According to PBEsol, Ge_O in nickel(II) oxide (#166) (1 of 32 replaced) has a calculated gap between filled and empty levels of 0.000 eV.